oxygen-vacancy–nitrogen complex near the interface of an amorphous Al2O3 film on amorphous In3GaZn2O8 (2.6 Å into the a-In3GaZn2O8 from interface 1) was studied in HISS (remark: one site in one model; the glass itself may hold the carrier; the defect moves or rebonds away from this site; includes a wider rearrangement of the stack; the same calculation in HSE06 missed its lab check), where its transition level above valence band of amorphous In3GaZn2O8 (+4/-1) equals 2.31 eV.
Within HSE06 hybrid DFT, near-interfacial O_i defect in an a-HfO2/a-In3GaZn2O8 stack (5.1 Å from interface 1 in a-HfO2, coordinated by 3 Hf and 1 O in the +2 charge state and by 3 Hf in the -2 charge state) (remark: one site in one model; one charge is only metastable; the glass itself may hold the carrier; the defect moves or rebonds away from this site; a charge may be bound only by the small cell; this method missed its lab check) is found to have a transition level above valence band of amorphous In3GaZn2O8 (+2/+1) of -0.20 eV, a transition level below conduction band of amorphous In3GaZn2O8 (+2/+1) of 2.46 eV, a transition level above valence band of amorphous HfO2 (+2/+1) of 0.25 eV, a transition level below conduction band of amorphous HfO2 (+2/+1) of 5.31 eV, a transition level above valence band of amorphous In3GaZn2O8 (+1/0) of -0.36 eV and a transition level below conduction band of amorphous In3GaZn2O8 (+1/0) of 2.63 eV.